formula	symmetry	functional	computed energy band gap [eV]
Ba2TiPoO6	Pmmn	HSE06 with spin-orbit coupling	3.01